Q: What does DFT (PBEsol) give for Nb2GaN(11-20) surface (P6_3/mmc) (slab thickness = 7.8 Å)?
A: The mean NN distance is 2.245 angstrom, the film thickness t from the outermost nuclear positions is 6.452 angstrom and the minimum atomic pair distance r_min is 1.989 angstrom.